With rev-vdW-DF2, we obtain for the I adatom on Cl-precovered, Si-terminated CoSi2(111) (9.0 Cl/nm²) (lateral cell area: 1.12 nm²) (remark: the surface itself rearranges; the layer rearranges into a higher form than its reference, and a lower one may exist; may include a further rebuilding of the surface) a d_min(I–Si), adsorbate I to surface Si of 2.51 angstrom. Calculations on the reaction Al-N + CH3OH → Al-OCH3 + H-N of one molecule with one Al-N bond in amorphous AlN (at one 1.89 Å bond picked as typical, with the attacked Al bonded to 4 N, and the leaving N to 4 Al at angles of 100°, 121° and 122° to the bond) with PBE0-D3(BJ) on r²SCAN+rVV10 geometries (remark: a learned potential made the glass; the molecule falls apart with no barrier; the attacked bond doesn't fully break) yield a computed Γ-point electronic gap of the cell in the reaction's final state of 4.52 eV. With rev-vdW-DF2, we obtain for the band of the Si-H stretch of SiH bonded to three Si (2 modes per cell) beside the reacting site before the step B2H6(g) → BH3* + BH3(g) (at two neighbouring top atoms (bare Si and bare Si)) on Si(111) covered with hydrogen except at the reacting site (A_cell = 1.2 nm²) a bond length averaged over the stretching bonds of 1.508 angstrom. With r²SCAN on HSE06 geometries, we obtain for a gallium–sodium defect pair (Ga_Si–Na_i) in alpha-quartz SiO2 (P3_221) (charge +1, spin 1/2, about C1 symmetry, nucleus: O with 2 Si at 1.60 to 1.63 Å, 2.54 Å from the atom with the most spin) (remark: HSE06, which gave the structure, may spread the hole too far) a ¹⁷O quadrupole coupling constant of -4.51 MHz and a spin density integrated over the atom's Voronoi cell of 0.088 electrons. Calculations on a Ti atom (in I3Ti; bonded to 3 I, and to 2 O of the surface) of reacted TiI4 (split into I3Ti (on Hf and O) and I (on Hf)) on bare (-111) surface of monoclinic HfO2 (surface coverage 0.76 nm⁻²) with r²SCAN ΔSCF on r²SCAN+rVV10 geometries (remark: not checked against measurements; other products may be lower; less sure for a transition metal in a compound) yield an initial-state part of the Ti 2p3/2 shift (relative to Ti bonded to 4 I in gaseous titanium tetraiodide) of -0.02 eV. With PBEsol on HSE06 geometries, we obtain for Ca on Zr's site next to Ta on Zr's site in monoclinic ZrO2 (P21/c) (charge 0, spin 1/2, about C1 symmetry, nucleus: O with 2 Zr at 2.01 Å and 1 Ca at 2.31 Å, 2.89 Å from the atom with the most spin) (remark: this charge is never the stable one) an isotropic ¹⁷O HFCC of -3.20 MHz, a ¹⁷O dipolar hyperfine coupling T (A∥ = a_iso + 2T) of -9.40 MHz, a ¹⁷O quadrupole coupling constant of 1.47 MHz and a spin density integrated over the atom's Voronoi cell of 0.061 electrons. With r²SCAN+rVV10, we obtain for an anatase TiO2 supercell of 12 formula units with 4 Zn and 8 Sb substituting for Ti (most stable configuration found, cell and ions fully relaxed, Cm symmetry) (remark: not checked against measurements) an effective coordination number (ECoN) of Zn of 5.8, a maximum displacement of zinc atoms from their ideal sites of 0.13 angstrom and a maximum displacement of oxygen atoms from their ideal sites of 0.17 angstrom. With ωB97M-V//ωB97X-D3(BJ), we obtain for the gas-phase dissociation SeMe(tBu) → SeMe + tBu (remark: not checked against measurements) a bond cleavage energy at 0 K of 2.43 eV. Calculations on a Ga atom (neighbours O at 1.83, 1.83, 1.86 and 1.97 Å; nearest metal Zn at 3.08 Å; 2.37 Å from the defect) at interstitial H (charge +1; as a hydroxyl; nearest metals Ga at 2.4 Å, Ga at 2.4 Å, Ga at 2.7 Å, In at 3.1 Å and Ga at 3.1 Å) in a-InGaZnO (In:Ga:Zn = 1:4:1) with DFT (r2SCAN) (remark: such values missed their lab check; a learned potential made the glass) yield a ⁷¹Ga quadrupole coupling constant (C_Q) of 25.9 MHz and a quadrupole asymmetry parameter η of 0.30. Calculations on a layer of surface-bound methylcyclopentadienyl groups on (100)-oriented rhodium (lateral cell area: 1.82 nm²) with rev-vdW-DF2 (remark: not checked against measurements) yield an E_f per adsorbate at 0.6 nm⁻² (average, referenced to CH4(g) and H2(g)) of 3.56 eV, an E_f per adsorbate at 1.1 nm⁻² (average, referenced to CH4(g) and H2(g)) of 3.60 eV, an E_f per adsorbate at 1.7 nm⁻² (average, referenced to CH4(g) and H2(g)) of 3.64 eV, an E_f per adsorbate at 2.2 nm⁻² (average, referenced to CH4(g) and H2(g)) of 3.67 eV and an E_f per adsorbate at 2.8 nm⁻² (average, referenced to CH4(g) and H2(g)) of 3.78 eV. With r²SCAN ΔSCF, we obtain for a beryllium–silicon defect pair (Be_C–Si_C) in diamond (C) (charge 0, atom: Be with 6 C at 1.62 to 1.95 Å and 1 Si at 1.95 Å, part of the defect) (remark: such values missed their lab check, which had only other elements; one k-point can split like atoms by about 0.3 eV) a Be 1s XPS chemical shift vs. Be on the C site (q = -2) of 6.68 eV. Calculations on the HfN film grown by thermal ALD from sequential HfI4 and (CH3)3CNH2 exposures, in that order, on Hf/N-terminated HfN(100) (doses: 10 Pa for 2 s then 100 Pa for 10 s, with 5 s purges) with a mean-field microkinetic model on optB88-vdW//rev-vdW-DF2 (worse than guessing on published processes) (remark: this model missed its lab check; the model lacks some of a nitride's states, so a lack of growth may be false; no growth of HfN; that may be false, as this functional puts deposition too far uphill) yield a net Hf GPC at 100 °C of 0.00 atoms/nm², a net N GPC at 100 °C of 0.00 atoms/nm², a net Hf GPC at 200 °C of 0.00 atoms/nm², a net N GPC at 200 °C of 0.00 atoms/nm², a net Hf GPC at 300 °C of 0.00 atoms/nm² and a net N GPC at 300 °C of 0.00 atoms/nm². Calculations on an isolated Ti adatom at the B-type step (triangular microfacet) on Pt(111) with RPBE (remark: the same calculation in r2SCAN+rVV10 missed its lab check on metal adatoms; the adatom is metastable, as it's lower once it enters or rearranges the surface; the program warned about an electronic state) yield an E_ads at the step foot (vs. free atom, negative = bound) of -6.866 eV. Calculations on rhenium at the silicon position (Re_Si) in α-Si3N4 (P31c) (Wyckoff position 6c, coordinated by 4 N at an average distance of 1.74 Å) with DFT (r2SCAN) (remark: the spin is unsure) yield an unpaired-spin count for q = -4 of 1. With hybrid DFT (HSE06), we obtain for a lanthanum–tungsten defect pair (La_Zr–W_Hf) in ZrHfO4 (Pc) (polar orthorhombic phase, Hf and Zr in alternate (001) planes, charge -1, spin 1, about C1 symmetry, nucleus: Hf with 7 O at 2.02 to 2.26 Å, 3.47 Å from the atom with the most spin) a spin density integrated over the atom's Voronoi cell of 0.003 electrons and an atomic d spin population ρd (PAW sphere) of 0.002 electrons. With PBEsol on r²SCAN geometries, we obtain for Sb on Nb's site in NbSi2 (P6222) (rich limits set by the pure elements or spontaneous vacancies, ignoring other compounds) (remark: not checked against measurements) a Sb impurity formation energy in the Nb-rich limit, referenced to bulk Sb of 5.58 eV and a Sb impurity formation energy in the Si-rich limit, referenced to bulk Sb of 3.60 eV. With PBEsol on r²SCAN geometries, we obtain for Pt migration by the vacancy mechanism in TiTaN2 (I41/amd) (an ordered alloy, on N's site, paired with a vacancy of N) (remark: not checked against measurements) a solute–vacancy binding energy (positive = attractive) of 0.69 eV. With rev-vdW-DF2, we obtain for solid Rh(C8H13O3)3 (C8H13O3 has SMILES CC([O-])=CC(=O)OC(C)(C)C) (molecular crystal, space group P21/c, 4 formula units per primitive cell, hypothetical packing copied from the Fe analogue) a density of 1.456 g/cm3 and a lattice repeat distance along the unique axis of 16.078 angstrom. Calculations on cobalt at the germanium position (Co_Ge) in rutile GeO2 (charge -2, spin 3/2, about D2h symmetry) with r²SCAN on HSE06 geometries yield a total spin-up minus spin-down population of the Co atoms of 2.66 electrons, a total spin-up minus spin-down population of the Ge atoms of 0.02 electrons and a total spin-up minus spin-down population of the O atoms of 0.32 electrons. With DFT (r2SCAN), we obtain for a Zn atom (bonded to 4 O; to 3 O without the defect; 2.91 Å from the defect) at an O vacancy holding two H (charge 0; as two H on metals; the missing O was bonded to 2 Ga and 1 Zn; nearest metals Ga at 2.0 Å, Zn at 2.0 Å, Ga at 2.3 Å, Ga at 3.2 Å and Ga at 3.2 Å) in Ga-Zn-O in the amorphous phase (Ga:Zn at. ratio 2:1) (remark: such values missed their lab check; a learned potential made the glass) a ⁶⁷Zn quadrupolar coupling constant C_Q of -8.9 MHz and a quadrupole asymmetry parameter η of 0.86. Calculations on wurtzite GaN co-doped with Be (12.5% of cation sites) and Ge (12.5% of cation sites) (0 GPa, Ga36Be6Ge6N48 quasirandom supercell, single configuration, one polar domain) with hybrid DFT (HSE06) (remark: not checked against measurements) yield a piezoelectric modulus e33 of 0.59 C/m², a piezoelectric modulus e31 of -0.35 C/m², a piezoelectric modulus e15 of -0.24 C/m² and a clamped-film piezoelectric coefficient e31,f of -0.49 C/m². Calculations on a hydrogen–vacancy defect pair (H_i–V_Ag) in Ag (Fm-3m) with PBEsol + defect scattering theory yield a dilute-limit defect resistivity per at.% of 3.59 μΩ cm per at.%. With hybrid DFT (HSE06), we obtain for an aluminum–vacancy defect pair (Al_Si–V_Si) in 4H-SiC (hk configuration on the Si sublattice, M = 1 μB (q = 0) and 2 μB (q = -1), metastable geometry in the 0 charge state) (remark: the same atoms are lower as another defect; may be a broken-symmetry spin state; the spin is unsure; the pair isn't bound at some charges; such barriers missed their lab check, and real ones can be far lower) a classical hole trapping barrier from configuration-coordinate potential energy curves, defect charge -1 before capture of 0.21 eV and a Marcus barrier height for hole trapping at the defect with charge -1 of 0.09 eV. Calculations on gaseous InMe2(SiMe3) (name: dimethyl(trimethylsilyl)indium) with binary-encounter-Bethe (BEB) theory on G0W0 levels//ωB97X-D3(BJ) (remark: not checked against measurements) yield a total ionization cross section at an incident electron energy of 70 eV of 25.1 Å², a total ionization cross section at an incident electron energy of 100 eV of 24.0 Å², a total ionization cross section at an incident electron energy of 200 eV of 18.8 Å², a total ionization cross section at an incident electron energy of 500 eV of 10.9 Å² and a total ionization cross section at an incident electron energy of 1000 eV of 6.63 Å². With RPBE-D3//r²SCAN+rVV10, we obtain for MoCl5/freestanding 1L-MoS2 with V_S in the top S plane at a concentration of 1 per 16 sites of that plane (coverage 0.72 per nm², reacted: split into MoCl4 (unbound) and Cl (on Mo), 1 Mo-Cl bond opened) (remark: not checked against measurements; other products may be lower) a ΔE_ads, reactive, from the gas phase (exothermic < 0) of -1.25 eV. Calculations on Hf on Al's site next to Si on Al's site in θ-Al2O3 (C2/m) (in its lowest form at each charge) with DD-r²SCAN (remark: not checked against measurements) yield a (0/-1) acceptor level above the valence band of 7.31 eV, a dε(0/-1)/dP, referenced to the VBM of 4 meV/GPa and a d(EC − ET)/dp, 0/-1 level of 42 meV/GPa. Calculations on the aqueous oxidation of the Ge-Si bond of Ge(SiH3)2(OH)-SiH3 (a cluster model of SiGe) by H2O2 (3 further explicit waters, etchant at 1 mol/L, multistep oxidation) with ωB97M-V/C-PCM//B3LYP-D4 (remark: this method missed its lab check; ωB97M-V's barriers for Ge and SiGe are far above those from measured etch rates) yield a ΔG‡ at 25 °C (maximum rise in G from the reactants or any prior minimum) of 85.2 kJ mol⁻¹ and a lg(k/s⁻¹) per bond from Eyring theory at 25 °C and c(etchant) = 1 mol/L of -2.1. With RPBE ΔSCF on r²SCAN+rVV10 geometries, we obtain for a Zn atom (bonded to 2 C, and to N of the surface) of intact adsorbed ZnMe2 on bare TiN(100) (coverage 0.86 per nm²) (remark: not checked against measurements) a core-level Zn 2p3/2 binding-energy shift (relative to Zn bonded to 2 C in gaseous ZnMe2, after adding the adsorbate-free surface's work function) of -3.92 eV. Calculations on the reaction O(surface) + F2(g) → 2 F(surface) + 1/2 O2(g) on rearranged fluorinated hex-La2O3(0001) with F, F-substituted at 5.0 O per nm² (2 F per O) (A = 1.20 nm² per surface cell) with r²SCAN+rVV10 (remark: not checked against measurements) yield an average reaction energy from zero to this coverage of -5.63 eV. Calculations on a C atom (in C4H10AlO; bonded to H, O and 2 C) of reacted AlMe2(OiPr) (split into C4H10AlClO (with Cl from the slab, with no bond to the surface) and CH3 (on Ge)) on dimerized (100) surface of Si0.5Ge0.5 with (2×1) periodicity and one chlorine atom adsorbed on each dimer atom (surface coverage 0.82 nm⁻²) with HSE06 ΔSCF on r²SCAN+rVV10 geometries (remark: not checked against measurements; one random arrangement of the alloy; other products may be lower) yield a chemical shift of the C 1s binding energy against C with H, O and 2 C neighbours in a free dimethylaluminium isopropoxide (DMAI) molecule of -0.67 eV. Calculations on the reaction RuH2(PF3)4* → RuH(PF3)4* + H* on Al-terminated RuAl(100) precovered with 2.5 CH3 per nm² (lateral cell area: 1.61 nm²) with harmonic transition-state theory on optB88-vdW//rev-vdW-DF2 (remark: the same calculation in rev-vdW-DF2 missed its lab check on clean surfaces' barriers; any barrier to entering the layer is left out; only an estimate, as no saddle converged; may be too fast, as any rise to the separated fragments isn't counted) yield a log10(reaction probability per collision from the gas) at 300 °C, site blocking by the layer ignored of 0.0. Calculations on an In atom (bonded to 6 O; 3.13 Å from the defect) at interstitial H (charge -1; as a hydroxyl; nearest metals Zn at 2.4 Å, Zn at 2.6 Å, Ga at 2.7 Å, In at 2.7 Å and In at 3.0 Å) in a-InGaZnO (In:Ga:Zn = 3:2:1) with DFT (r2SCAN) (remark: not checked against measurements; a learned potential made the glass; metals trap two of the electrons, and in HSE06 such forms are almost never as stable as charge +1; includes a lasting rearrangement of the glass; without the cell's charged background, about 0.2 eV higher per unit of positive charge; with the core hole its sign may differ) yield an In 1s binding energy shift in the initial-state approximation, relative to the In mean in the pristine film of 0.31 eV and an In 1s BE shift (initial state only, same atom, defective minus pristine) of 0.13 eV.